Simulation summary

When CaCu<sub>2</sub>Zn<sub>2</sub> (I4/mmm) is calculated with LDA, the N(E) within ~0.4 eV of E<sub>F</sub> is 0.442 states/eV per atom. When Si incorporated on the C sublattice (site 1 of 6) in Ta<sub>2</sub>Mo<sub>3</sub>CrC<sub>6</sub> (P3m1) (1 in 24) is calculated with SCAN+rVV10, the N(E) within ~0.4 eV of E<sub>F</sub> is 0.445 states/eV per atom. When ScNi2Ga (Fm-3m) is calculated with LDA, the N(E) within ~0.4 eV of E<sub>F</sub> is 0.653 states/eV per atom. When W incorporated on the vanadium sublattice in vanadium aluminium carbide MAX phase (P6<sub>3</sub>/mmc) (1 in 16) is calculated with r2SCAN, the N(E) within ~0.4 eV of E<sub>F</sub> is 0.525 states/eV per atom. We ran PBEsol on Al substituting for Sn (4-fold site) in Pt2AgSn4 (R-3m) (1 in 16) and found that its N(E) within ~0.4 eV of E<sub>F</sub> is 0.356 states/eV per atom. When the neutral H interstitial in AuBiOS (Cmme) (32-atom cell) is calculated with HSE06, the N(E) within ~0.4 eV of E<sub>F</sub> is 0.077 states/eV per atom. When PuAl<sub>3</sub> (R-3m) is calculated with HSEsol (remark: not the ground state), the N(E) within ~0.4 eV of E<sub>F</sub> is 0.315 states/eV per atom, the near-E<sub>F</sub> spin polarization is -2.75 % and the largest atomic spin magnetic moment is 4.754 μ_B. When Ga incorporated on the Ge sublattice in zinc germanium diarsenide (P-4m2) (1 in 8) is calculated with N12 (remark: doubtful), the N(E) within ~0.4 eV of E<sub>F</sub> is 0.229 states/eV per atom. When Pt substituting for Pd (9-fold site) in Pd3Pb2Te2 (Pmmn) (1 in 12) is calculated with HSE06, the N(E) within ~0.4 eV of E<sub>F</sub> is 0.241 states/eV per atom. When FeCoPt<sub>4</sub>Ni<sub>3</sub> (Cm) is calculated with PBEsol, the N(E) within ~0.4 eV of E<sub>F</sub> is 1.194 states/eV per atom, the near-E<sub>F</sub> spin polarization is -37.70 %, the largest atomic spin magnetic moment is 2.960 μ_B and the enthalpy of mixing ΔH<sub>mix</sub> from the C2/m end members Fe<sub>2</sub>Pt<sub>4</sub>Ni<sub>3</sub> and Co<sub>2</sub>Pt<sub>4</sub>Ni<sub>3</sub> is -0.329 meV atom⁻¹. We ran BEEF-vdW on Sc<sub>3</sub>Ru<sub>2</sub>Pt (P-3m1) and found that its N(E) within ~0.4 eV of E<sub>F</sub> is 0.438 states/eV per atom. When Ba<sub>8</sub>Mg (I4/mmm) is calculated with AM05, the N(E) within ~0.4 eV of E<sub>F</sub> is 1.137 states/eV per atom. When a neutral Cu vacancy (site 1 of 3) in Sr2LaCu9 (C2/m) (36-atom cell) is calculated with HSE06, the N(E) within ~0.4 eV of E<sub>F</sub> is 0.428 states/eV per atom. When Cr incorporated on the vanadium sublattice (site 2 of 3) in V<sub>3</sub>RuNi<sub>3</sub>Si<sub>5</sub> (R3m) (1 in 9) is calculated with r2SCAN+rVV10, the N(E) within ~0.4 eV of E<sub>F</sub> is 0.475 states/eV per atom, the near-E<sub>F</sub> spin polarization is 16.55 %, the M<sub>tot</sub> per cell is 8.107 μ_B and the largest atomic spin magnetic moment is 2.996 μ_B. When La5Rh2Ge (Fmmm) is calculated with MS1, the N(E) within ~0.4 eV of E<sub>F</sub> is 0.854 states/eV per atom. We ran LDA on Sb incorporated on the Y sublattice in yttrium hexaboride (Pm-3m) (1 in 8) and found that its N(E) within ~0.4 eV of E<sub>F</sub> is 0.197 states/eV per atom. We ran vdW-DF2 on AuSnBi<sub>2</sub> (P4/nmm) and found that its N(E) within ~0.4 eV of E<sub>F</sub> is 0.555 states/eV per atom. When Sc<sub>2</sub>Rh<sub>4</sub>ZnIn (C2/m) is calculated with HISS, the N(E) within ~0.4 eV of E<sub>F</sub> is 0.238 states/eV per atom. When MAX-phase Ti<sub>2</sub>GaN is calculated with LDA, the N(E) within ~0.4 eV of E<sub>F</sub> is 0.431 states/eV per atom. We ran BLYP on Au<sub>3</sub>Ag<sub>9</sub>Sn<sub>4</sub> (P3m1) and found that its N(E) within ~0.4 eV of E<sub>F</sub> is 0.352 states/eV per atom. When a neutral W vacancy in WMoC (P-3m1) (24-atom cell) is calculated with vdW-DF2, the N(E) within ~0.4 eV of E<sub>F</sub> is 0.566 states/eV per atom. When ScAgGa (P31m) is calculated with r2SCAN+SOC, the N(E) within ~0.4 eV of E<sub>F</sub> is 0.438 states/eV per atom. When Mg2ScZn (P4mm) is calculated with BEEF-vdW, the N(E) within ~0.4 eV of E<sub>F</sub> is 0.714 states/eV per atom. When a neutral Ti vacancy defect (site 3 of 3) in Ti<sub>3</sub>VWC<sub>5</sub> (R3m) (40-atom cell) is calculated with r2SCAN (remark: doubtful: the average over energy may be far from the value at the Fermi level itself, and can even change the other way), the N(E) within ~0.4 eV of E<sub>F</sub> is 0.303 states/eV per atom.